Simulation summary

[r²SCAN] periclase (MgO): rms displacement along one axis (O, 0 K) = 5.1 pm, rms displacement along one axis (O, 300 K) = 6.3 pm, rms displacement along one axis (Mg, 0 K) = 4.7 pm, rms displacement along one axis (Mg, 300 K) = 6.3 pm
[r²SCAN] InGeS3 in P-31m: rms displacement along one axis (S, 0 K) = 5.2 pm, rms displacement along one axis (S, 300 K) = 10.6 pm, rms displacement along one axis (Ge, 0 K) = 4.1 pm, rms displacement along one axis (Ge, 300 K) = 9.7 pm, rms displacement along one axis (In, 0 K) = 4.2 pm, rms displacement along one axis (In, 300 K) = 11.5 pm
[r²SCAN] Cs3 H5 Mg1 in I4/mcm: rms displacement along one axis (H, 0 K) = 18.3 pm, rms displacement along one axis (H, 300 K) = 24.4 pm, rms displacement along one axis (Mg, 0 K) = 7.1 pm, rms displacement along one axis (Mg, 300 K) = 15.3 pm, rms displacement along one axis (Cs, 0 K) = 5.4 pm, rms displacement along one axis (Cs, 300 K) = 17.9 pm
[r²SCAN] Cu2 Mg1 Se4 Si1 in Pmn21: rms displacement along one axis (Se, 0 K) = 4.3 pm, rms displacement along one axis (Se, 300 K) = 10.1 pm
[r²SCAN] ordered AgGa0.5Al0.5Se2 in I-4: rms displacement along one axis (Al, 0 K) = 5.3 pm, rms displacement along one axis (Al, 300 K) = 11.2 pm, rms displacement along one axis (Ga, 0 K) = 4.5 pm, rms displacement along one axis (Ga, 300 K) = 11.5 pm, rms displacement along one axis (Se, 0 K) = 4.6 pm, rms displacement along one axis (Se, 300 K) = 12.6 pm
[r²SCAN] ordered MgSn0.5Ge0.5P2 in I-4: rms displacement along one axis (Sn, 0 K) = 3.8 pm, rms displacement along one axis (Sn, 300 K) = 9.1 pm
[r²SCAN] Ag1 In1 Mg2 Te4 in I-42m: rms displacement along one axis (Te, 0 K) = 4.4 pm, rms displacement along one axis (Te, 300 K) = 13.0 pm
[r²SCAN] ordered MgSe0.5S0.5 in R-3m: rms displacement along one axis (Mg, 0 K) = 6.1 pm, rms displacement along one axis (Mg, 300 K) = 10.2 pm, rms displacement along one axis (S, 0 K) = 5.2 pm, rms displacement along one axis (S, 300 K) = 8.7 pm, rms displacement along one axis (Se, 0 K) = 4.2 pm, rms displacement along one axis (Se, 300 K) = 8.6 pm
[r²SCAN] ferroelectric Sn2P2S6: rms displacement along one axis (P, 0 K) = 4.9 pm, rms displacement along one axis (P, 300 K) = 11.4 pm, rms displacement along one axis (S, 0 K) = 5.8 pm, rms displacement along one axis (S, 300 K) = 13.5 pm, rms displacement along one axis (Sn, 0 K) = 5.0 pm, rms displacement along one axis (Sn, 300 K) = 15.6 pm
[r²SCAN] rocksalt PbSe in Fm-3m: rms displacement along one axis (Se, 0 K) = 4.6 pm, rms displacement along one axis (Se, 300 K) = 10.5 pm, rms displacement along one axis (Pb, 0 K) = 4.0 pm, rms displacement along one axis (Pb, 300 K) = 12.2 pm
[r²SCAN] Nb1 O2 in P21/c: rms displacement along one axis (O, 0 K) = 5.6 pm, rms displacement along one axis (O, 300 K) = 7.8 pm, rms displacement along one axis (Nb, 0 K) = 3.1 pm, rms displacement along one axis (Nb, 300 K) = 5.7 pm
[r²SCAN] ScGa7N8 in Cm: rms displacement along one axis (N, 0 K) = 4.9 pm, rms displacement along one axis (N, 300 K) = 6.4 pm, rms displacement along one axis (Sc, 0 K) = 4.0 pm, rms displacement along one axis (Sc, 300 K) = 6.3 pm, rms displacement along one axis (Ga, 0 K) = 3.5 pm, rms displacement along one axis (Ga, 300 K) = 5.9 pm
[r²SCAN] F5 O1 Sn2 in C2/m: rms displacement along one axis (O, 0 K) = 5.6 pm, rms displacement along one axis (O, 300 K) = 9.9 pm, rms displacement along one axis (F, 0 K) = 7.0 pm, rms displacement along one axis (F, 300 K) = 13.9 pm, rms displacement along one axis (Sn, 0 K) = 3.6 pm, rms displacement along one axis (Sn, 300 K) = 9.3 pm
[r²SCAN] BaZr(BO3)2 in R-3: rms displacement along one axis (Ba, 0 K) = 4.2 pm, rms displacement along one axis (Ba, 300 K) = 11.2 pm
[r²SCAN] γ-MnP4: rms displacement along one axis (P, 0 K) = 4.2 pm, rms displacement along one axis (P, 300 K) = 5.9 pm, rms displacement along one axis (Mn, 0 K) = 3.4 pm, rms displacement along one axis (Mn, 300 K) = 4.9 pm
[r²SCAN] scheelite-type CaMoO4 in I41/a: rms displacement along one axis (O, 0 K) = 6.0 pm, rms displacement along one axis (O, 300 K) = 9.7 pm, rms displacement along one axis (Ca, 0 K) = 4.8 pm, rms displacement along one axis (Ca, 300 K) = 8.4 pm, rms displacement along one axis (Mo, 0 K) = 3.5 pm, rms displacement along one axis (Mo, 300 K) = 7.5 pm